Calculated properties

Task: estimate the r2SCAN result for interstitial H at the core of the pure-edge Lomer dislocation with P core atoms in cubic GaP (gallium phosphide) (#216) (Burgers vector 1/2⟨110⟩, line along ⟨110⟩, glide plane (001), core structure: 5/7 ring, one defect per 15.4 Å of line) (remark: the crystal between the cell's cores is strongly sheared).
Answer: nearest-neighbour distance of H in the bulk, charge state +1 1.42 angstrom and net charge on the hydrogen atom from Löwdin population analysis, for the bulk defect with total charge +1 -0.02 e